{"compound": "Mg2O3Zn", "space_group": "C2/m", "method": "PBE", "average volume per atom [Å³ per atom]": 9.8}
{"compound": "body-centered tetragonal tin", "space_group": "I4/mmm", "system": "biaxially strained by -1.2% in the (110) plane", "method": "PBEsol", "remark": "doubtful", "energy relative to the unstrained structure [meV atom⁻¹]": 1.641}
{"compound": "SiTi", "space_group": "I-4m2", "method": "PBE", "E_form [eV/atom]": -0.29, "measured": "SiTi (orthorhombic, Pnma): formation enthalpy = -39.2 kcal/mol, or -0.85 eV/atom"}
{"compound": "Ga4SSeTe2", "space_group": "Cm", "method": "PBE+D3(BJ)", "average volume per atom [Å³ per atom]": 26.4}